At the DFT-HSE06 level, an O vacancy decorated with 2 H near the interface of amorphous SiO$_2$ on amorphous InGaZnO$_4$ (model no. 2) (at a depth of 0.5 Å in amorphous SiO$_2$ from interface 2) (remark: one site in one model; includes a wider rearrangement of the stack; the passivant doesn't stay bonded at the defect; not checked against measurements) shows a dissociation energy into 2 separate interstitial H atoms 5.0 Å into amorphous SiO$_2$ (positive if bound), Fermi level at the valence band maximum of amorphous InGaZnO$_4$ of 0.91 eV.